Q: What does DFT (PBEsol) give for ordered Sn0.75Si0.25O2 (Immm) (+0.75% biaxial strain in the (001) plane)?
A: The mean electron effective mass is 0.21 m_e.

Q: What does DFT (PBEsol) give for scheelite-type O4PbW?
A: The elastic constant C33 is 95.33 GPa, the elastic constant C44 is 23.68 GPa, the Poisson's ratio (Hill average) is 0.346, the longitudinal speed of sound in a polycrystal is 3.574 km/s, the transverse speed of sound in a polycrystal is 1.732 km/s and the elastic Debye temperature is 236.0 K.